DFT results

Compound; Symmetry; System; Theory; Remark; Result
OAc⁻ + Mn DEA channel of gaseous Mn(OAc); -; -; r²SCAN-D4//ωB97X-D3(BJ); not checked against measurements; thermochemical threshold at 0 K 1.05 eV
the gas-phase dissociation NHBr2 → NHBr + Br; -; -; B2GP-PLYP-D3(BJ)//ωB97X-D3(BJ); not checked against measurements; bond cleavage energy at 0 K 1.60 eV
low-cristobalite SiO2 (101) facet terminated by single silanols at 4.9/nm²; -; "Cl atom (in Cl3Si; bonded to Si; one of 3 alike) of the adsorbed product of the step O-SiMe3* + SiCl4 → O-SiCl3* + SiMe3Cl (earlier: SiMe3(NMe2) binds at O-H and loses NMe2 as HNMe2), coverage 0.61 × 10¹⁴ cm⁻²"; r²SCAN on r²SCAN+rVV10 geometries; the product may have lower forms; "atoms-in-molecules (AIM) charge on Cl in the ground state -0.74 e; Bader charge of Cl with the core hole (hole charge included) 0.04 e; adsorbate's uptake of Bader electrons in response to core ionisation (overstates the charge transfer) 0.09; initial-state ΔBE(Cl 2p3/2) range across like atoms (max − min) 0.16 eV"
non-crystalline In–Ga–Zn oxide with [In]:[Ga]:[Zn] = 1:3:2; -; "O atom (neighbours Ga at 1.85 Å (which has 4 O), Zn at 1.89 Å (4 O), In at 2.16 Å (4 O); 2.81 Å from the defect) at an O vacancy (charge +1; the missing O was bonded to 2 In and 2 Zn; nearest metals In at 2.0 Å, Zn at 2.1 Å, Zn at 2.3 Å, In at 2.8 Å and Zn at 3.2 Å)"; r²SCAN; "a learned potential made the glass; this form is never the stable one in HSE06"; "l = 0 component of the spin population in the atom's PAW augmentation sphere 0.012 electrons; p spin population ρp inside the atom's PAW sphere 0.056 electrons"
gaseous PtO3; -; name: platinum trioxide; binary-encounter-Bethe (BEB) theory on Hartree-Fock orbitals with an ωB97M-V threshold; "not checked against measurements; its ionization threshold is unsure; Hartree-Fock's electronic state may differ from DFT's"; "peak electron-impact total ionization cross section (TICS) 7.88 Å²; electron energy at the peak of the ionisation cross section 102 eV"
non-crystalline Si3N4 with 4.3 surface NH2 and 4.3 surface NH per square nanometer; -; "reaction N-H* + Ru(tmm)(CO)3 → N-Ru(CO)3(tmm·H)* (Ru(tmm)(CO)3 = tricarbonyl(trimethylenemethane)ruthenium) at a full inhibitor layer of methanesulfonic acid (bound by MeSO3H + NH2* → CH3SO3* + NH3; 3.4 per nm²), less one molecule per cell,, simulation cell cross-section 1.16 nm²"; r²SCAN+rVV10; "one patch of a glass that a learned potential made; the slab has a lower form"; "reacting H···C separation at the transition state 1.36 Å; reacting Ru···N separation at the transition state 2.27 Å; reacting N···H separation at the transition state 1.32 Å; reacting Ru···C separation at the transition state 3.26 Å"
Li2AgPb intermetallic; F-43m, No. 216; -; r²SCAN + Boltzmann transport with electron-phonon scattering; this method missed its lab check on Hall coefficients for a constant mean free path; "initial slope dρ_H/dB of the ordinary Hall resistivity at 295 K (negative if electron-like) 2.50 ×10⁻¹⁰ m³/C; phonon-limited μH(295 K) 20 cm2/V·s"
the reactant complex of the gas-phase ligand exchange MoOF4 + Al(CH3)2Cl → MoOClF3 + Al(CH3)2F; -; singlet; r²SCAN-D4//ωB97X-D3(BJ) (ωB97X-V for some structures); not checked against measurements; enthalpy relative to the separated reactants at 298 K -62.3 kJ/mol
aqueous-phase acidic hydrolysis of the silicon–nitrogen bond by H3O⁺ in silicon nitride modeled as the Si(NH2)(OH)2-NH2 cluster; -; 3 extra explicit H2O, [etchant] = 1 M, associative pathway; B3LYP-D4/C-PCM; "this method missed its lab check; ωB97M-V's Si-N barriers are far below those from measured etch rates"; rise in G at 25 °C evaluated between the same two points as the ωB97M-V barrier 20.8 kJ/mol
monoclinic (P21/c) HfO2 with La on 3.12% of the cation sites and Ta on 3.12% of the cation sites; -; stress-free, one quasi-random Hf30LaTaO64 cell; GGA-PBEsol; -; "mean static k value at fixed strain 18.9; smallest principal static relative permittivity, strain-clamped 15.4; intermediate principal low-frequency dielectric constant at constant strain, ionic plus electronic 19.6; maximum principal static dielectric constant, strain-clamped 21.8"
pristine Ru(0001); -; "reaction Hf(OtBu)4 → C16H35HfO4* + H* (by C-H scission; Hf(OtBu)4 = tetrakis(tert-butoxo)hafnium) at a full inhibitor layer of butanal (bound by butanal → C4H7O* + ½ H2; 3.8 per nm²), 10 Pa gas pressure, 1.57 nm² cell"; transition-state theory on optB88-vdW//r²SCAN+rVV10; "not checked against measurements; assumes that the H is carried off; the inhibitors move aside, over an unknown barrier; with estimated vibrations"; "log10 of the site-normalized net reaction rate in s⁻¹ at 150 °C, with competing channels neglected -9.1; log10 of the site-normalized net reaction rate in s⁻¹ at 250 °C, with competing channels neglected -8.4; log10 of the site-normalized net reaction rate in s⁻¹ at 350 °C, with competing channels neglected -8.0"
Al-terminated C2/m CuAl(001) with one adsorbed F atom per cell; -; cut with its top layer 0.22 Å above the next (Al) layer, termination variant 1, 146 Å² surface cell, cell with β = 125°; r²SCAN; "not checked against measurements; the bare face reconstructs in this cell"; "share of surface-reflected electrons that conserve k∥ 0.60; interband reflection probability of electrons 0.47"